[DFT-r2SCAN] low-density amorphous InGaZnO₄ (5.53 g/cm³), 13 O atoms (those within 4 Å of the defect) at interstitial H (charge -1; as H on metal; nearest metals Zn at 1.6 Å, Zn at 1.7 Å, In at 3.2 Å, In at 3.4 Å and Zn at 3.4 Å) (remark: not checked against measurements; a learned potential made the glass; usually not the lowest form at this charge; without the cell's charged background, about 0.2 eV higher per unit of positive charge): mean initial-state chemical shift in O 1s binding energy with respect to the same sites in the defect-free host = 0.04 eV